Calculated properties

sublimation In2(C12H27O4Si)2(Me)4(s) → In2(C12H27O4Si)2(Me)4(g) (C12H27O4Si has SMILES CC(C)(C)O[Si]([O-])(OC(C)(C)C)OC(C)(C)C), molecular crystal, space group Pnn2, 2 formula units per primitive cell, hypothetical packing copied from the Al analogue by PBE0-D4//rev-vdW-DF2 (remark: the same calculation in rev-vdW-DF2 missed its lab check on differences between like compounds; the real compound may be bridged, and far less volatile) → static sublimation energy (no vibrations) 135.0 kJ/mol, sublimation enthalpy at 298 K (estimated as the static energy minus 2RT) 130.0 kJ/mol, D4 dispersion part of the static sublimation energy 165.0 kJ/mol
solid Fe(C17H29)(C13H19) (C17H29 has SMILES CC(C)(C)c1cc(C(C)(C)C)[c-](C(C)(C)C)c1, C13H19 has SMILES C=C(C)[CH-]C1=CCC2CC1C2(C)C), molecular crystal, space group P212121, 4 formula units per primitive cell by r2SCAN-D4//rev-vdW-DF2 (remark: the same calculation in rev-vdW-DF2 missed its lab check on differences between like compounds) → static sublimation energy (no vibrations) 118.6 kJ/mol, sublimation enthalpy at 298 K (estimated as the static energy minus 2RT) 113.6 kJ/mol, D4 dispersion part of the static sublimation energy 92.2 kJ/mol
sublimation 1/2 Ga2(tBu)4(CH5N2)2(s) → GaC9H23N2(g) (CH5N2 has SMILES C[N-]N), molecular lattice, sp. gr. P21/c, primitive-cell Z = 2, hypothetical packing borrowed from the Al congener, ordered version of a disordered structure by PBE0-D4//rev-vdW-DF2 (remark: the same calculation in rev-vdW-DF2 missed its lab check on differences between like compounds) → static sublimation energy (no vibrations) 139.3 kJ/mol, sublimation enthalpy at 298 K 135.5 kJ/mol
solid Sr(C13H25N2)2 (C13H25N2 has SMILES CC(=CC(C)=NC(C)(C)C)[N-]C(C)(C)C), 4 formula units per primitive cell of the P21/c molecular crystal by rev-vdW-DF2 (remark: this method missed its lab check on differences between like compounds; this functional's sublimation energies depend on the pseudopotentials) → static sublimation energy (no vibrations) 149.8 kJ/mol, sublimation enthalpy at 298 K (estimated as the static energy minus 2RT) 144.9 kJ/mol, energy to separate the crystal into unrelaxed molecules 157.8 kJ/mol, energy change of a free molecule on relaxing from its shape in the crystal -8.0 kJ/mol
solid Ti(C12H14NO)2(NMe2)2 (C12H14NO has SMILES CC([O-])=CC(C)=Nc1ccc(C)cc1), hypothetical molecular crystal, P21/c, primitive cell containing 4 f.u., structure prototype: the Hf analog by r2SCAN-D4//rev-vdW-DF2 (remark: the same calculation in rev-vdW-DF2 missed its lab check on differences between like compounds) → static sublimation energy (no vibrations) 143.5 kJ/mol, sublimation enthalpy at 298 K (estimated as the static energy minus 2RT) 138.5 kJ/mol, D4 dispersion part of the static sublimation energy 105.4 kJ/mol
solid Fe(C5F5)(C5H5) (C5F5 has SMILES Fc1c(F)c(F)[c-](F)c1F), 2 formula units per primitive cell of the P21/m molecular crystal by r2SCAN+rVV10//rev-vdW-DF2 (remark: the same calculation in rev-vdW-DF2 missed its lab check on differences between like compounds) → static sublimation energy (no vibrations) 90.4 kJ/mol, sublimation enthalpy at 298 K 85.2 kJ/mol
sublimation 1/2 Zr2(C6H15NSi)2(NMe2)4(s) → ZrC10H27N3Si(g) (C6H15NSi has SMILES CC[Si]([N-2])(CC)CC), hypothetical molecular crystal, P21/c, primitive cell containing 2 f.u., structure prototype: the Ti analog by r2SCAN+rVV10//rev-vdW-DF2 (remark: the same calculation in rev-vdW-DF2 missed its lab check on differences between like compounds) → static sublimation energy (no vibrations) 325.9 kJ/mol, sublimation enthalpy at 298 K 323.5 kJ/mol
solid La(C11H21Si2)3 (C11H21Si2 has SMILES C[Si](C)(C)c1cc[c-]([Si](C)(C)C)c1), hypothetical molecular crystal, P21/c, primitive cell containing 4 f.u., structure prototype: the Y analog by rev-vdW-DF2 (remark: this method missed its lab check on differences between like compounds; this functional's sublimation energies depend on the pseudopotentials) → static sublimation energy (no vibrations) 177.5 kJ/mol, sublimation enthalpy at 298 K (estimated as the static energy minus 2RT) 172.5 kJ/mol, energy to separate the crystal into unrelaxed molecules 188.1 kJ/mol, energy change of a free molecule on relaxing from its shape in the crystal -10.6 kJ/mol
solid Al(C9H16NO2)3 (C9H16NO2 has SMILES CCOCCN=C(C)C=C(C)[O-]), hypothetical molecular crystal, P21/c, primitive cell containing 4 f.u., structure prototype: the Ga analog by r2SCAN+rVV10//rev-vdW-DF2 (remark: the same calculation in rev-vdW-DF2 missed its lab check on differences between like compounds) → static sublimation energy (no vibrations) 177.5 kJ/mol, sublimation enthalpy at 298 K (estimated as the static energy minus 2RT) 172.6 kJ/mol
Au(PCl₃)Cl in solid form, 4 formula units per primitive cell of the P21/c molecular crystal by r2SCAN-D4//rev-vdW-DF2 (remark: the same calculation in rev-vdW-DF2 missed its lab check on differences between like compounds) → static sublimation energy (no vibrations) 97.3 kJ/mol, sublimation enthalpy at 298 K 92.4 kJ/mol, D4 dispersion part of the static sublimation energy 44.1 kJ/mol
solid Fe(C14H8F6) (C14H8F6 has SMILES FC1(F)C(F)(F)C(F)([c-]2cccc2)C1(F)[c-]1cccc1), 4 formula units per primitive cell of the P21/c molecular crystal by r2SCAN-D4//rev-vdW-DF2 (remark: the same calculation in rev-vdW-DF2 missed its lab check on differences between like compounds) → static sublimation energy (no vibrations) 95.2 kJ/mol, sublimation enthalpy at 298 K 90.2 kJ/mol, D4 dispersion part of the static sublimation energy 57.8 kJ/mol
solid Sn(C10H20NO3)(OtBu) (C10H20NO3 has SMILES CC(C)([O-])CN(CC[O-])CC(C)(C)[O-]), 8 formula units per primitive cell of the P21/c molecular crystal by r2SCAN+rVV10//rev-vdW-DF2 (remark: the same calculation in rev-vdW-DF2 missed its lab check on differences between like compounds) → static sublimation energy (no vibrations) 134.4 kJ/mol, sublimation enthalpy at 298 K (estimated as the static energy minus 2RT) 129.5 kJ/mol
solid Fe(C6H4NS)(C5H5), molecular crystal, space group Pnma, 4 formula units per primitive cell by rev-vdW-DF2 (remark: this method missed its lab check on differences between like compounds; this functional's sublimation energies depend on the pseudopotentials) → static sublimation energy (no vibrations) 108.4 kJ/mol, sublimation enthalpy at 298 K 102.9 kJ/mol, energy to separate the crystal into unrelaxed molecules 113.8 kJ/mol, energy change of a free molecule on relaxing from its shape in the crystal -5.4 kJ/mol
sublimation 1/2 Mg2(C9H20NSi)4(s) → MgC18H40N2Si2(g) (C9H20NSi has SMILES C[Si](C)(C)[N-]C1CCCCC1), molecular crystal, sp. gr. P-1, Z(primitive) = 1 by r2SCAN+rVV10//rev-vdW-DF2 (remark: the same calculation in rev-vdW-DF2 missed its lab check on differences between like compounds) → static sublimation energy (no vibrations) 214.0 kJ/mol, sublimation enthalpy at 298 K 207.8 kJ/mol
solid Fe(C5H7O3)3 (C5H7O3 has SMILES COC(=O)C=C(C)[O-]), hypothetical molecular crystal, P-1, primitive cell containing 2 f.u., structure prototype: the Al analog by r2SCAN+rVV10//rev-vdW-DF2 (remark: the same calculation in rev-vdW-DF2 missed its lab check on differences between like compounds) → static sublimation energy (no vibrations) 149.2 kJ/mol, sublimation enthalpy at 298 K 144.6 kJ/mol
solid Pt(C8H11O2)2 (C8H11O2 has SMILES CC(=O)C1=C([O-])CCCC1), molecular crystal, space group Pbca, 4 formula units per primitive cell, hypothetical packing copied from the Pd analogue by r2SCAN+rVV10//rev-vdW-DF2 (remark: the same calculation in rev-vdW-DF2 missed its lab check on differences between like compounds) → static sublimation energy (no vibrations) 176.3 kJ/mol, sublimation enthalpy at 298 K (estimated as the static energy minus 2RT) 171.3 kJ/mol
the sublimation Ga2(C7H16NO)2(tBu)4(s) → Ga2(C7H16NO)2(tBu)4(g) (C7H16NO has SMILES CC(C)(C)NCCC[O-]), molecular crystal, space group C2/c, 4 formula units per primitive cell, an ordered model of a disordered crystal by r2SCAN-D4//rev-vdW-DF2 (remark: the same calculation in rev-vdW-DF2 missed its lab check on differences between like compounds) → static sublimation energy (no vibrations) 160.1 kJ/mol, sublimation enthalpy at 298 K (estimated as the static energy minus 2RT) 155.2 kJ/mol, D4 dispersion part of the static sublimation energy 111.2 kJ/mol
solid C12H36AsClN2Si4 (SMILES C[Si](C)(C)N([As](Cl)N([Si](C)(C)C)[Si](C)(C)C)[Si](C)(C)C), molecular crystal, space group Pbca, 8 formula units per primitive cell by rev-vdW-DF2 (remark: this method missed its lab check on differences between like compounds; this functional's sublimation energies depend on the pseudopotentials) → static sublimation energy (no vibrations) 123.2 kJ/mol, sublimation enthalpy at 298 K (estimated as the static energy minus 2RT) 118.2 kJ/mol, energy to separate the crystal into unrelaxed molecules 130.2 kJ/mol, energy change of a free molecule on relaxing from its shape in the crystal -7.1 kJ/mol
solid C10H14GeN2 (SMILES CC(C)(C)[N]1[Ge][NH]c2ccccc21), 16 formula units per primitive cell of the P-1 molecular crystal by r2SCAN+rVV10//rev-vdW-DF2 (remark: the same calculation in rev-vdW-DF2 missed its lab check on differences between like compounds) → static sublimation energy (no vibrations) 105.2 kJ/mol, sublimation enthalpy at 298 K (estimated as the static energy minus 2RT) 100.2 kJ/mol
solid Nd(C5H4SiMe3)3 (C5H4SiMe3 has SMILES C[Si](C)(C)c1cc[cH-]c1), crystalline molecular solid, Pbca phase, Z = 8 per primitive cell by PBE0-D4//rev-vdW-DF2 (remark: the same calculation in rev-vdW-DF2 missed its lab check on differences between like compounds) → static sublimation energy (no vibrations) 132.8 kJ/mol, sublimation enthalpy at 298 K (estimated as the static energy minus 2RT) 127.9 kJ/mol, D4 dispersion part of the static sublimation energy 150.4 kJ/mol
solid Y(C13H28N3)(C5H5)2 (C13H28N3 has SMILES CC(C)N=C([N-]C(C)C)N(C(C)C)C(C)C), 4 formula units per primitive cell of the P21/c molecular crystal by r2SCAN-D4//rev-vdW-DF2 (remark: the same calculation in rev-vdW-DF2 missed its lab check on differences between like compounds) → static sublimation energy (no vibrations) 123.1 kJ/mol, sublimation enthalpy at 298 K (estimated as the static energy minus 2RT) 118.1 kJ/mol, D4 dispersion part of the static sublimation energy 84.8 kJ/mol
solid Mo(C12H10N3)2(NtBu)2 (C12H10N3 has SMILES c1ccc(N=N[N-]c2ccccc2)cc1), 4 formula units per primitive cell of the P21/c molecular crystal by r2SCAN+rVV10//rev-vdW-DF2 (remark: the same calculation in rev-vdW-DF2 missed its lab check on differences between like compounds) → static sublimation energy (no vibrations) 186.0 kJ/mol, sublimation enthalpy at 298 K (estimated as the static energy minus 2RT) 181.0 kJ/mol
sublimation Al2(C5H10N)2(Me)4(s) → Al2(C5H10N)2(Me)4(g) (C5H10N has SMILES [NH-]C1CCCC1), crystalline molecular solid of P41212 symmetry, 4 formula units per primitive unit cell by r2SCAN-D4//rev-vdW-DF2 (remark: the same calculation in rev-vdW-DF2 missed its lab check on differences between like compounds) → static sublimation energy (no vibrations) 111.2 kJ/mol, sublimation enthalpy at 298 K 108.2 kJ/mol, D4 dispersion part of the static sublimation energy 74.0 kJ/mol
solid C8H20O2Si (SMILES CC(C)(C)[Si](O)(O)C(C)(C)C), 8 formula units per primitive cell of the C2/c molecular crystal by PBE0-D4//rev-vdW-DF2 (remark: the same calculation in rev-vdW-DF2 missed its lab check on differences between like compounds) → static sublimation energy (no vibrations) 102.6 kJ/mol, sublimation enthalpy at 298 K (estimated as the static energy minus 2RT) 97.6 kJ/mol, D4 dispersion part of the static sublimation energy 75.1 kJ/mol
solid Zr(C11H23N2)(C5Me5)Cl2 (C11H23N2 has SMILES CCN=C([N-]C(C)(C)C)C(C)(C)C), molecular crystal in P21/c with Z = 8 in the primitive cell, ordered approximant of a disordered structure by PBE0-D4//rev-vdW-DF2 (remark: the same calculation in rev-vdW-DF2 missed its lab check on differences between like compounds) → static sublimation energy (no vibrations) 121.3 kJ/mol, sublimation enthalpy at 298 K (estimated as the static energy minus 2RT) 116.4 kJ/mol, D4 dispersion part of the static sublimation energy 132.4 kJ/mol
solid Fe2(C2H4OSe2)(CO)6 (C2H4OSe2 has SMILES [Se-]COC[Se-]), molecular crystal, space group P21, 2 formula units per primitive cell, an ordered model of a disordered crystal by r2SCAN+rVV10//rev-vdW-DF2 (remark: the same calculation in rev-vdW-DF2 missed its lab check on differences between like compounds) → static sublimation energy (no vibrations) 116.4 kJ/mol, sublimation enthalpy at 298 K 111.4 kJ/mol
solid Ir(C10H16)(C5Me5) (C10H16 has SMILES CC1=C(C)C(C)C(C)=C1C), molecular crystal, space group Pbca, 8 formula units per primitive cell, hypothetical packing copied from the Rh analogue by r2SCAN-D4//rev-vdW-DF2 (remark: the same calculation in rev-vdW-DF2 missed its lab check on differences between like compounds) → static sublimation energy (no vibrations) 94.9 kJ/mol, sublimation enthalpy at 298 K (estimated as the static energy minus 2RT) 89.9 kJ/mol, D4 dispersion part of the static sublimation energy 69.7 kJ/mol
solid Ga(C8H11N2)2(Me) (C8H11N2 has SMILES CC(C)N=Cc1ccc[n-]1), hypothetical molecular crystal, P21/c, primitive cell containing 8 f.u., structure prototype: the Al analog by r2SCAN+rVV10//rev-vdW-DF2 (remark: the same calculation in rev-vdW-DF2 missed its lab check on differences between like compounds) → static sublimation energy (no vibrations) 139.1 kJ/mol, sublimation enthalpy at 298 K (estimated as the static energy minus 2RT) 134.1 kJ/mol
the sublimation 1/2 Li2(C11H26N3)2(s) → LiC11H26N3(g) (C11H26N3 has SMILES CN(C)CCN(C)CC[N-]C(C)(C)C), molecular crystal, space group P21/c, 4 formula units per primitive cell, an ordered model of a disordered crystal by r2SCAN-D4//rev-vdW-DF2 (remark: the same calculation in rev-vdW-DF2 missed its lab check on differences between like compounds) → static sublimation energy (no vibrations) 132.9 kJ/mol, sublimation enthalpy at 298 K (estimated as the static energy minus 2RT) 128.0 kJ/mol
solid Cr(C2HF2N)(CO)5 (C2HF2N has SMILES [C-]#[N+]C(F)F), 2 formula units per primitive cell of the P-1 molecular crystal by rev-vdW-DF2 (remark: this method missed its lab check on differences between like compounds; this functional's sublimation energies depend on the pseudopotentials) → static sublimation energy (no vibrations) 88.5 kJ/mol, sublimation enthalpy at 298 K 82.6 kJ/mol, energy to separate the crystal into unrelaxed molecules 89.9 kJ/mol, energy change of a free molecule on relaxing from its shape in the crystal -1.4 kJ/mol
solid Tl(C12H28NP2S2) (C12H28NP2S2 has SMILES CC(C)P(=S)(N=P([S-])(C(C)C)C(C)C)C(C)C), 2 formula units per primitive cell of the P-1 molecular crystal by r2SCAN+rVV10//rev-vdW-DF2 (remark: the same calculation in rev-vdW-DF2 missed its lab check on differences between like compounds) → static sublimation energy (no vibrations) 156.3 kJ/mol, sublimation enthalpy at 298 K 152.9 kJ/mol
solid Ti(iPr-amd)2Cl2, hypothetical molecular crystal, P21/c, primitive cell containing 8 f.u., structure prototype: the Zr analog by r2SCAN+rVV10//rev-vdW-DF2 (remark: the same calculation in rev-vdW-DF2 missed its lab check on differences between like compounds; the crystal wasn't fully relaxed) → static sublimation energy (no vibrations) 140.7 kJ/mol, sublimation enthalpy at 298 K (estimated as the static energy minus 2RT) 135.7 kJ/mol